Crystal & Case & Theory & Remark & Average initial-state O 1s core-level binding energy shift relative to the same atoms in the defect-free structure [eV] \\
\hline
underdense amorphous InGaZnO4 of density 5.24 g/cm³ & 11 O atoms (those within 4 Å of the defect) at an O vacancy (charge 0; the missing O was bonded to 2 Ga and 1 Zn; nearest metals Ga at 1.4 Å, Ga at 1.6 Å, Zn at 2.2 Å, Ga at 3.3 Å and In at 3.3 Å) & r²SCAN & not checked against measurements; a learned potential made the glass & 0.03 \\